DFT results

## MgTi2Pt2 (100) surface in P4/mbm, 7.5-Å-thick slab
HSE12s results
theoretical band gap: 0.0 eV

## Pd8ON15 in R-3, close pair
PBEsol+DMFT results
largest lasting moment of a d shell in the paramagnet: 0.080 μB
largest instantaneous moment of a d shell: 0.969 μB

## CsYCdBr6 in P312, neutral Cs interstitial, 27-atom cell
r2SCAN results
largest shift of a host atom: 0.428 Å

## Mg6S5Te in C222
TPSS results
remark: doubtful
hole mass (harmonic mean over directions): 1.048 m_e